Computed values

PET-OMat-S (machine-learned potential) predicts that In4C3N (#221) has a lowest zone-center optical phonon frequency (negative if imaginary) of 118.0 cm⁻¹.
GGA-PBE predicts that NbCoPb (#216) (+4.5% biaxial strain in the (110) plane) has a lowest zone-center optical phonon frequency (negative if imaginary) of 141.1 cm⁻¹.
GGA-PBEsol predicts that Al4PAsSb2 (P3m1) (on the lattice of Ga4PAsSb2) has a lowest zone-center optical phonon frequency (negative if imaginary) of 37.00 cm⁻¹.
PET-OMat-S (machine-learned potential) predicts that InGaSbAs (#25) has a lowest zone-center optical phonon frequency (negative if imaginary) of 49.29 cm⁻¹.
MACE-MPA-0 (machine-learned potential) predicts that Hf2TiTaN4 (#10) has a lowest zone-center optical phonon frequency (negative if imaginary) of 53.05 cm⁻¹.
LDA predicts that CSiO4 (#187) has a lowest zone-center optical phonon frequency (negative if imaginary) of -283.9 cm⁻¹.
MACE-MPA-0+D3(BJ) (machine-learned potential) gives SrTiO3 (#99) a lowest zone-center optical phonon frequency (negative if imaginary) of -43.27 cm⁻¹.
LDA gives ordered ZnS0.5Se0.5 (#156) a lowest zone-center optical phonon frequency (negative if imaginary) of 60.67 cm⁻¹.
PET-OMat-S (machine-learned potential) gives PdAgAuIn (P3m1) a lowest zone-center optical phonon frequency (negative if imaginary) of 51.47 cm⁻¹.
GGA-PBE gives ordered Sc0.625In0.375N (#25) a lowest zone-center optical phonon frequency (negative if imaginary) of 100.1 cm⁻¹.
LDA gives ordered In0.5Ga0.5S (#160) a lowest zone-center optical phonon frequency (negative if imaginary) of 57.49 cm⁻¹.
r²SCAN gives HgZnS2 (P3m1) a lowest zone-center optical phonon frequency (negative if imaginary) of 39.90 cm⁻¹.
LDA predicts that a sheet of CdCl2 (+3% uniaxial strain in its plane, at right angles to a shortest lattice vector) has a lowest zone-center optical phonon frequency (negative if imaginary) of 128.4 cm⁻¹.
GGA-PBEsol gives TiHfCN (P4/mmm) a lowest zone-center optical phonon frequency (negative if imaginary) of 223.7 cm⁻¹.
GGA-PBE predicts that Re2Zn (#139) has a lowest zone-center optical phonon frequency (negative if imaginary) of 172.4 cm⁻¹.
PET-OMat-S (machine-learned potential) predicts that MoTiS4 (#115) has a lowest zone-center optical phonon frequency (negative if imaginary) of -93.23 cm⁻¹.